DFT results

We ran r2SCAN on monoclinic NaInAs in No. 12 and found that its conduction-band effective mass is 0.12 m_e.
We ran LMBJ on CdSiAsP in I212121 (1 + 1 superlattice) and found that its conduction-band effective mass is 0.32 m_e.
We ran HSE06 on delafossite AgInO2 in R-3m and found that its conduction-band effective mass is 0.32 m_e.
We ran PBEsol on Ca2CdZnSe2S2 in Pm (2 + 2 superlattice) and found that its conduction-band effective mass is 0.22 m_e.